DFT results

Task: estimate the r²SCAN result for PuAuF6 (P-1).
Answer: VB1–VB2 splitting in the spin channel of the VBM 0.73 eV

Q: What does r²SCAN give for Ag2SeS3 (Cc)?
A: The rms atomic displacement of silver per Cartesian direction at 298 K is 0.192 angstrom, the rms atomic displacement of selenium per Cartesian direction at 298 K is 0.126 angstrom and the rms atomic displacement of sulfur per Cartesian direction at 298 K is 0.140 angstrom.

Q: What does r²SCAN give for RhCa2SrBa (P4/mmm)?
A: The asymmetry parameter η of the Ca EFG tensor is 0.05.

Task: estimate the r²SCAN result for the 197Au Mössbauer parameters of InAu4Sc3 (P4/mmm).
Answer: quadrupole splitting (QS) at the Au site -0.15 mm/s, principal component of the electric field gradient at the gold site -1.26 ×10²¹ V/m² and asymmetry parameter η of the Au EFG tensor 0.85

Q: What does r2SCAN with spin–orbit coupling give for HgGeSe (C2/m) (remark: The undoped crystal's own electrons and holes change the coefficient by 10 μV/K or more up to 10²⁰ per cm³ at 300 K, up to 10²⁰ at 600 K and up to 10²⁰ at 900 K, and the second set's often at heavier doping and lower temperature too. Those values, of which some even have their sign reversed, hang on the overlap, and on giving electrons and holes the same relaxation time. r2SCAN can close a real gap. HSE06 gives these bands no gap)?
A: The intrinsic S at T = 600 K along the principal axis with the second-largest σ is 3 μV/K and the intrinsic S at T = 900 K along the principal axis with the second-largest σ is 8 μV/K.

Q: What does r²SCAN give for AuY4PSe2 (P2/m)?
A: The principal component of the electric field gradient at the gold site is 16.3 ×10²¹ V/m², the asymmetry parameter η of the Au EFG tensor is 0.49, the abs(CQ) for Au is 215 MHz and the maximum gold nuclear quadrupole resonance (NQR) frequency is 112 MHz.

Q: What does r2SCAN with spin–orbit coupling give for MnTi (Pm-3m)?
A: The magneto-crystalline anisotropy energy density K_MCA is -0.039 MJ/m³ and the magneto-crystalline anisotropy energy E_MCA is -0.0068 meV per magnetic atom.

Q: What does r2SCAN with spin–orbit coupling give for Li2Cu2IrO6 (C2/m)?
A: The copper orbital moment m_orb for the [0.62 0 1] spin direction is 0.043 μB, the iridium orbital moment m_orb for the [0.62 0 1] spin direction is 0.007 μB, the copper orbital moment m_orb for the [1 0 −0.31] spin direction is 0.067 μB and the iridium orbital moment m_orb for the [1 0 −0.31] spin direction is 0.019 μB.

Q: What does r2SCAN+rVV10 give for the 189Os Mössbauer parameters of OsTlNa2Br8 (P2/m)?
A: The quadrupolar coupling constant at the Os nucleus is 21.21 mm/s, the principal component of the electric field gradient at the osmium site is 29.8 ×10²¹ V/m² and the asymmetry parameter η of the Os EFG tensor is 0.76.

Task: estimate the r2SCAN with spin–orbit coupling result for PtCo3Mn4 (Pmmm).
Answer: magneto-crystalline anisotropy energy density K_MCA 0.057 MJ/m³ and magneto-crystalline anisotropy energy E_MCA 0.0050 meV per magnetic atom

Q: What does r2SCAN with spin–orbit coupling give for electrons in Ba5Bi2OSe (P4/mmm) (remark: The undoped crystal's own electrons and holes change the coefficient by 10 μV/K or more up to 10¹⁸ per cm³ at 600 K and up to 10¹⁹ at 900 K, and the second set's often at heavier doping and lower temperature too. Those values, of which some even have their sign reversed, hang on the gap, and on giving electrons and holes the same relaxation time. r2SCAN usually makes a gap too narrow. HSE06 gives these bands a gap of 0.44 eV)?
A: The thermoelectric power at 900 K and a carrier density of 1e+18 cm⁻³ is 25 μV/K.

Q: What does r2SCAN with spin–orbit coupling give for Pt4Pd3Co (I4/mmm)?
A: The Co orbital moment for magnetization along the c axis is 0.088 μB and the Pt orbital moment for magnetization along the c axis is 0.095 μB.